First-principles data

Boltzmann equation in r²SCAN gives V8O (space group P4_2/mnm, #136) an off-diagonal share of the lattice thermal conductivity at 300 K from r2SCAN Boltzmann transport of 1.34 % and a r2SCAN BTE mode-averaged phonon linewidth normalized by frequency at 300 K of 0.31 %.
Boltzmann equation in r²SCAN+rVV10 gives TlYSe2 (space group R-3m, #166) an off-diagonal share of the lattice thermal conductivity at 300 K from r2SCAN Boltzmann transport of 4.17 %, a κph anisotropy ratio (max/min, 300 K, r2SCAN-BTE) of 1.42, a minimum over directions of the lattice thermal conductivity κl at 300 K from r2SCAN Boltzmann transport of 1.40 W/(m·K), a r2SCAN BTE mode-averaged phonon linewidth normalized by frequency at 300 K of 3.42 % and a direction-averaged lattice thermal conductivity κL at 300 K from dispersion-corrected r2SCAN of 1.78 W/(m·K).
In the lab, CaZrO3 (Pnma) shows a thermal conductivity of 4.6 W/(m K) (commercial dielectric ceramic grade). Boltzmann equation in r²SCAN gives orthorhombic CaZrO3 an off-diagonal share of the lattice thermal conductivity at 300 K from r2SCAN Boltzmann transport of 15.44 %, a κph anisotropy ratio (max/min, 300 K, r2SCAN-BTE) of 1.17, a minimum over directions of the lattice thermal conductivity κl at 300 K from r2SCAN Boltzmann transport of 3.96 W/(m·K), a r2SCAN BTE mode-averaged phonon linewidth normalized by frequency at 300 K of 2.85 % and an avg. lattice thermal conductivity (LTC) at 300 K with the r2SCAN meta-GGA of 4.3 W/(m·K).
Boltzmann equation in r²SCAN gives CuBe2GaTe4 (space group I-42m, #121) an off-diagonal share of the lattice thermal conductivity at 300 K from r2SCAN Boltzmann transport of 0.40 %, a κph anisotropy ratio (max/min, 300 K, r2SCAN-BTE) of 1.20, a minimum over directions of the r2SCAN lattice thermal conductivity (LTC) at 300 K of 17.5 W/(m·K), a r2SCAN BTE mode-averaged phonon linewidth normalized by frequency at 300 K of 0.69 % and a lattice thermal conductivity (κxx + κyy + κzz)/3 at 300 K (r2SCAN, BTE) of 19.81 W/(m·K).